First-principles data

formula, case, method, remark, result
"Gd–Si co-doped polar o-phase HfO2 (Pca2_1) with Gd on 12.5% and Si on 6.25% of cation sites, compensated by vacancies on 3.12% of O sites", "zero stress, one Hf26Gd4Si2O62 SQS supercell, coherent switching, oxygen moving across the cation planes, Pbcm pathway", PBEsol, not checked against measurements; the polar phase is strongly distorted, "transition-state energy for polarization switching, relative to the initial polar state 184.4 meV per formula unit; energy of the switched state referenced to the as-built state, dopants staying on the same sites 29.2 meV per formula unit; half of the polarisation reversal 2P_s along the c-axis 75.5 μC/cm²"
polar Pca2₁ phase of Hf0.5Zr0.5O2 with 6.25 cat.% Ca and compensating vacancies on 3.12% of O sites, "(001) film, +2% biaxial strain, Hf15Zr15Ca2O62 SQS cell, homogeneous polarization switching via Pbcm with O crossing the cation planes", r2SCAN+rVV10, not checked against measurements, "transition-state energy for polarization switching, relative to the initial polar state 144.7 meV per formula unit; energy of the switched state referenced to the as-built state, dopants staying on the same sites 1.4 meV per formula unit; half of the polarisation reversal 2P_s along the c-axis 66.1 μC/cm²"
wurtzite GaN co-doped with Be (16.7% of cation sites) and Hf (16.7% of cation sites), "unstressed, one Ga32Be8Hf8N48 SQS, uniform polarity inversion across the flat-layer hexagonal state", r2SCAN, not checked against measurements, "transition-state energy for polarization switching, relative to the initial polar state 298.4 meV per formula unit; energy of the switched state referenced to the as-built state, dopants staying on the same sites -1.0 meV per formula unit; half of the polarisation reversal 2P_s along the c-axis 124.8 μC/cm²"
polar orthorhombic HfO2 (No. 29) with 3.12% of the anions replaced by N and 1.56% of the O sites vacant to balance charge, "(001) film at -2% biaxial strain, Hf32O61N2 cell, lowest unconstrained path found for polarization reversal in 32 formula units", r2SCAN+rVV10, not checked against measurements; the path passes a structure below both polar states, "transition-state energy for polarization switching, relative to the initial polar state 42.6 meV per formula unit"
wurtzite GaN co-doped with Ca (8.33% of cation sites) and Si (8.33% of cation sites), "(0001) film, equibiaxial strain +2%, one SQS realization (Ga40Ca4Si4N48), lowest unconstrained path found for polarization switching in 48 f.u.", r2SCAN, not checked against measurements, "transition-state energy for polarization switching, relative to the initial polar state 84.2 meV per formula unit"
polar orthorhombic (Pca21) Hf0.5Zr0.5O2 with Ba on 3.12% of the cation sites and compensating vacancies on 1.56% of the O sites, "(111) film at -2% biaxial strain, one quasi-random Zr16Hf15BaO63 cell, uniform polarization reversal with oxygen crossing the cation planes, through Pbcm", r2SCAN, not checked against measurements, "transition-state energy for polarization switching, relative to the initial polar state 136.5 meV per formula unit; energy of the switched state referenced to the as-built state, dopants staying on the same sites -4.2 meV per formula unit; half of the polarisation reversal 2P_s along the c-axis 63.2 μC/cm²"
polar Pca2₁ phase of HfO2 with 6.25 cat.% Sc and 3.12 cat.% W, "zero stress, one Hf29Sc2WO64 SQS supercell, coherent switching, oxygen moving across the cation planes, Pbcm pathway", HSE06 on r2SCAN+rVV10 geometries, not checked against measurements, "transition-state energy for polarization switching, relative to the initial polar state 195.0 meV per formula unit"
polar orthorhombic (Pca21) ZrO2 with Se on 3.12% of the anion sites, "homogeneous switching, Pca2_1 → Pbcm → Pca2_1 with O crossing the cation planes, stress-free Zr32O62Se2 cell", HSE06 on r2SCAN+rVV10 geometries, not checked against measurements, "transition-state energy for polarization switching, relative to the initial polar state 98.6 meV per formula unit"